Calculated properties

At the vdW-DF2 level, F2 adsorbed on bare Cu(100) (coverage 0.99 per nm², reacted: split into 2 × F (on Cu), 1 F-F bond opened) shows a shortest F_ads–Cu_surf bond distance of 2.00 Å.